DFT results

VO2 (space group P42nm, No. 102) / r²SCAN / ρ_calc 4.71 g/cm³ / decomposition energy (negative if stable) 9 meV atom⁻¹ / cohesive energy 6.08 eV/atom / N(E_F) 0.31 per eV per atom [measured: VO2 (monoclinic, P21/c): cohesive energy 5.9241 eV per atom (0 K); VO2 (P21/c): density 4.68 g/cm³]
Ag8Mn7PoF48 (space group P1, No. 1) / r²SCAN / ρ_calc 4.69 g/cm³ / decomposition energy (negative if stable) 11 meV atom⁻¹ / cohesive energy 3.53 eV/atom
HfW3Cl10 (space group R-3, No. 148) / r²SCAN+rVV10 / ρ_calc 4.51 g/cm³ / decomposition energy (negative if stable) 27 meV atom⁻¹ / cohesive energy 4.55 eV/atom
Nd2Ir2O7 (space group Cmc21) / r²SCAN / ρ_calc 9.26 g/cm³ / decomposition energy (negative if stable) 147 meV atom⁻¹ / N(E_F) 0.31 per eV per atom
ordered Mg0.2Zn0.8S (space group P3m1, No. 156) / r²SCAN / ρ_calc 3.78 g/cm³ / decomposition energy (negative if stable) 44 meV atom⁻¹ / cohesive energy 3.31 eV/atom
Bi3AsO6 (space group P21/m) / r²SCAN / ρ_calc 7.94 g/cm³ / cohesive energy 3.94 eV/atom
LaTh3CN3 (space group Pm-3m, No. 221) / HSE / ρ_calc 10.31 g/cm³ / decomposition energy (negative if stable) 19 meV atom⁻¹
Ca7BeNb8F48 (space group P1, No. 1) / HSE / ρ_calc 2.67 g/cm³
KGdHfO4 (space group Pnma, No. 62) / r²SCAN / ρ_calc 7.18 g/cm³ / decomposition energy (negative if stable) 21 meV atom⁻¹ / cohesive energy 6.55 eV/atom
Y3O3BrF2 (space group P-3m1, No. 164) / r²SCAN+rVV10 / ρ_calc 5.06 g/cm³ / cohesive energy 6.64 eV/atom
Ba7Cu8PdSi16O48 (space group Cm, No. 8) / HSE / ρ_calc 4.17 g/cm³ / decomposition energy (negative if stable) 27 meV atom⁻¹
TeSeO4 (space group Ima2) / r²SCAN+rVV10 / ρ_calc 4.94 g/cm³ / decomposition energy (negative if stable) -5 meV atom⁻¹ / cohesive energy 3.72 eV/atom [measured: TeSeO4 (Cc): density 4.927 g/cm³ (X-ray diffraction)]
Ba4Cu5Ag (space group R3m, No. 160) / r²SCAN / ρ_calc 5.39 g/cm³ / decomposition energy (negative if stable) 35 meV atom⁻¹ / cohesive energy 3.09 eV/atom / N(E_F) 0.54 per eV per atom
AgAlS2 (space group P-4m2) / r²SCAN+rVV10 / ρ_calc 3.95 g/cm³ / decomposition energy (negative if stable) 37 meV atom⁻¹ / cohesive energy 4.13 eV/atom [measured: AgAlS2 (chalcopyrite, I-42d): density 3.94 g/cm³]
Li31CmPO8Cl15 (space group P4mm, No. 99) / r²SCAN / ρ_calc 2.47 g/cm³ / decomposition energy (negative if stable) 62 meV atom⁻¹ / cohesive energy 3.71 eV/atom
La3BN3 (space group P4/mmm, No. 123) / GGA-PBEsol / ρ_calc 6.98 g/cm³ / decomposition energy (negative if stable) 67 meV atom⁻¹ / N(E_F) 0.36 per eV per atom
CdAsSe2Br (space group C2/m) / r²SCAN+rVV10 / ρ_calc 5.48 g/cm³ / decomposition energy (negative if stable) 40 meV atom⁻¹ / cohesive energy 2.74 eV/atom
Ni2Rh3Hg2Zn3Al (space group I4mm) / r²SCAN / ρ_calc 11.18 g/cm³ / decomposition energy (negative if stable) 80 meV atom⁻¹ / cohesive energy 3.51 eV/atom / N(E_F) 0.41 per eV per atom
Bi4SeS2 (space group R-3m, No. 166) / r²SCAN+rVV10 / ρ_calc 7.97 g/cm³ / decomposition energy (negative if stable) 42 meV atom⁻¹ / cohesive energy 3.00 eV/atom / N(E_F) 0.11 per eV per atom
Ni3Pd (space group P4/nmm) / r²SCAN / ρ_calc 10.00 g/cm³ / decomposition energy (negative if stable) 46 meV atom⁻¹ / cohesive energy 4.48 eV/atom / N(E_F) 1.20 per eV per atom
Mg14ZnO15 (space group I4/m) / r²SCAN / ρ_calc 3.83 g/cm³ / decomposition energy (negative if stable) 6 meV atom⁻¹ / cohesive energy 5.15 eV/atom
ordered CaTe0.5Se0.5 (space group Fd-3m, No. 227) / r²SCAN+rVV10 / ρ_calc 4.14 g/cm³ / decomposition energy (negative if stable) 21 meV atom⁻¹ / cohesive energy 4.52 eV/atom
ThRu3 (space group Cmcm, No. 63) / r²SCAN / ρ_calc 12.25 g/cm³ / decomposition energy (negative if stable) 132 meV atom⁻¹ / cohesive energy 6.35 eV/atom / N(E_F) 0.70 per eV per atom
Y3InO6 (space group R-3) / r²SCAN / ρ_calc 5.47 g/cm³ / decomposition energy (negative if stable) 9 meV atom⁻¹ / cohesive energy 6.52 eV/atom